Computed values

Formula; Symmetry; Case; Method; Remark; Result
InCu2Sn4; R-3m; +2% biaxial strain in the (11-20) plane, other dimensions held; optB86b-vdW; -; density of states within about 0.2 eV of the Fermi level 0.415 states/eV per atom
SrSb3; C2/m; -; r²SCAN+SOC; -; density of states within about 0.2 eV of the Fermi level 0.065 states/eV per atom
CaBi; #194; under biaxial strain of -1.6% in the (0001) plane; LDA; -; "density of states within about 0.2 eV of the Fermi level 0.335 states/eV per atom; mean Fermi velocity 7.930 10⁵ m/s; mean in-plane stress, positive in tension -1.511 GPa"
Ir2CoCuAl4; C222; -; HSE06; -; "density of states within about 0.2 eV of the Fermi level 0.099 states/eV per atom; spin polarisation near the Fermi level -66.31 %; largest spin moment on one atom 1.838 μB"
Sr₂ZnGa₃; #25; -; SCAN; -; density of states within about 0.2 eV of the Fermi level 0.579 states/eV per atom
PtB (platinum monoboride); #164; -; HSE06; -; density of states within about 0.2 eV of the Fermi level 0.057 states/eV per atom
CuP; Cmcm; -; GGA-PBEsol; doubtful; "density of states within about 0.2 eV of the Fermi level 0.390 states/eV per atom; mean Fermi velocity 6.935 10⁵ m/s"
Sn₃AuN; #221; -; WC; doubtful; density of states within about 0.2 eV of the Fermi level 0.693 states/eV per atom
InAl₃N₂As₂; #156; at 20 GPa; HISS; -; density of states within about 0.2 eV of the Fermi level 0.021 states/eV per atom
ZrPtGa5; P4/mmm; -; GGA-PBEsol; -; "density of states within about 0.2 eV of the Fermi level 0.390 states/eV per atom; shear modulus (Hill average) 40.75 GPa; Young's modulus (Hill average) 109.3 GPa; elastic constant C11 173.7 GPa; elastic constant C12 75.66 GPa; elastic constant C13 86.94 GPa"
VMoGe₄; #65; -; LAK; -; density of states within about 0.2 eV of the Fermi level 0.392 states/eV per atom
RuCu₃; #65; -; BEEF-vdW; -; density of states within about 0.2 eV of the Fermi level 0.399 states/eV per atom
Ga₂Al₂NSb₃; #8; -; GGA-PBEsol; -; density of states within about 0.2 eV of the Fermi level 0.149 states/eV per atom
PdNiAuIn; #47; under biaxial strain of -1% in the (001) plane; rev-vdW-DF2; -; "density of states within about 0.2 eV of the Fermi level 0.274 states/eV per atom; energy relative to the unstrained cell 2.110 meV/atom; mean in-plane stress, positive in tension -2.167 GPa"
Hf₃W₂; #166; -; r²SCAN+SOC; -; density of states within about 0.2 eV of the Fermi level 0.684 states/eV per atom
Nb₅Mo₃; #65; -; r²SCAN+SOC; -; density of states within about 0.2 eV of the Fermi level 0.813 states/eV per atom